DFT results

PBEsol on HSE06 geometries run on sapphire (Al2O3), interstitial Rh atom, charge 0, spin 1/2, about C1 symmetry, nucleus: Al with 5 O at 1.78 to 2.20 Å and 1 Rh at 2.16 Å, 2.16 Å from the atom with the most spin finished: quadrupole coupling eQVzz/h of ²⁷Al = -16.1 MHz, net spin on the atom (in its Voronoi cell) = -0.014 electrons